Compound; Symmetry; Case; Method; Remark; Result
H2TeO3; P1; at 5 GPa; PBEsol; doubtful; "unit-cell edge length a 4.134 Å; lattice parameter b 4.999 Å; cell length c 5.691 Å; smallest first-neighbour distance of hydrogen 1.020 Å; longest center-to-vertex distance in the H coordination polyhedron 1.096 Å"
cubic Ba1 O3 Ta1; No. 221; biaxial ε_∥ = -1%, (001) plane; PET-OMat-S (machine-learned potential); -; cell volume per atom 13.9 Å³/atom